reaction MoF6* + Si* → MoF5* + SiF* on the Mo(110) surface | harmonic transition-state theory on optB88-vdW//rev-vdW-DF2 (remark: the same calculation in rev-vdW-DF2 missed its lab check on barriers; an adsorbed state has a lower form, perhaps behind a barrier; only an estimate, as no saddle converged; further bonds break past the saddle) | log10 of the site-normalized forward rate constant in s⁻¹ at unit coverages, 200 °C 7.4 | log10 of the site-normalized forward rate constant in s⁻¹ at unit coverages, 300 °C 8.4 | log10 of the site-normalized forward rate constant in s⁻¹ at unit coverages, 400 °C 9.1
conversion of the ring species cyclo[C(CHCH2)CHCHCHCHCH]* to cyclo[C(CHCH)CHCHCHCHCH]* with release of H* onto Ru(10-15) | harmonic transition-state theory on optB88-vdW//rev-vdW-DF2 (remark: the same calculation in rev-vdW-DF2 missed its lab check on barriers) | decadic logarithm of the forward rate coefficient in s⁻¹ at 200 °C 6.5 | decadic logarithm of the forward rate coefficient in s⁻¹ at 300 °C 7.6 | decadic logarithm of the forward rate coefficient in s⁻¹ at 400 °C 8.3 | lg(k_rev/s⁻¹) at 300 °C, site-normalised, unit coverages 6.6 | log10 of the probability of reaction per surface impingement from the gas at 300 °C 0.0